Simulation summary

Al8PAs3Sb4 in Pm, neutral Sb vacancy (site 4 of 4), 32 atoms/cell by r²SCAN+D4 (remark: doubtful) => net spin moment of the cell 0.333 μB, largest spin moment on one atom 0.044 μB
K2BaCd2Te4 in P-1, Sb substituting for Cd, 1 in 6 by GGA-PBEsol => net spin moment of the cell 1 μB, largest spin moment on one atom 0.318 μB
LiAgAl2S4 in I-4, Sb-on-S substitution, 1/16 substitution by GGA-PBEsol (remark: doubtful) => net spin moment of the cell 0.333 μB, largest spin moment on one atom 0.084 μB
Zr9Si15Ge2C22 in P3, close dopant pair by GGA-PBEsol (remark: doubtful) => net spin moment of the cell 0.478 μB, largest spin moment on one atom 0.040 μB